First-principles data

Formula  System  Theory  Remark  Result
SiH(CH₃)₃* → Si(CH₃)₃* + H* on Ru(0001) with 3.1 nm⁻² of preadsorbed N,N'-dimethylacetamidinate  1.59 nm² cell, Me-amd: N,N'-dimethylacetamidinate  rev-vdW-DF2  this method missed its lab check on clean surfaces' barriers; the barrier may be too high, as the path starts above the reactants' lowest state  Ea from the adsorbed reactant 1.14 eV; TS energy vs. gas-phase reactant 0.75 eV
the reaction CHC(CF3)O* → CC(CF3)O* + H* on Rh(100)  -  optB88-vdW//rev-vdW-DF2  the same calculation in rev-vdW-DF2 missed its lab check  Ea from the adsorbed reactant 0.95 eV
the reaction CH3CHCHC* → CH2CHCHC* + H* on Ir(100)  -  RPBE//rev-vdW-DF2  -  Ea from the adsorbed reactant 0.75 eV
the reaction N2H4* → NH2NH* + H* on Mo(321) precovered with 3.6 N(CH3)2 per nm²  1.11 nm² cell  RPBE//rev-vdW-DF2  -  Ea from the adsorbed reactant 0.59 eV; Ea,rev (from separately adsorbed products) 1.94 eV; ETS(covered) − ETS(clean), both relative to the gas phase 0.93 eV